Hf4CoGa3 (Pmm2) by PET-OMat-S (machine-learned potential) -> lowest ω_opt(Γ) (< 0 if imaginary) 59.88 cm⁻¹
Co3NP (Cmcm) by GGA-PBEsol -> lowest ω_opt(Γ) (< 0 if imaginary) 136.9 cm⁻¹
La4Ni8AgPtSb6 (I-42m) by SevenNet-0 (machine-learned potential) -> lowest ω_opt(Γ) (< 0 if imaginary) -31.71 cm⁻¹
alpha-niobium(IV) oxide (I41/a) by GGA-PBEsol -> lowest ω_opt(Γ) (< 0 if imaginary) 66.02 cm⁻¹
Ga5N2PAs2 (R3m) by PET-MAD-S 1.6 (machine-learned potential) -> lowest ω_opt(Γ) (< 0 if imaginary) 50.32 cm⁻¹
Rb2NaNF6 (Fm-3m) by GGA-PBEsol -> lowest ω_opt(Γ) (< 0 if imaginary) 89.47 cm⁻¹
TiTaCo4Ir2 (Pmm2) by PET-OMat-S (machine-learned potential) -> lowest ω_opt(Γ) (< 0 if imaginary) 117.5 cm⁻¹
FeCoPt (Pnma) by EAM (force field) -> lowest ω_opt(Γ) (< 0 if imaginary) 64.75 cm⁻¹